Simulation summary

Y2Hf3N4 (P-3m1) / DFT (r2SCAN) / shear modulus 138 GPa / Young's modulus 337 GPa
monoclinic NaCaTiTaO6 (Pc) / hybrid DFT (HSE06) / calculated band gap 4.1 eV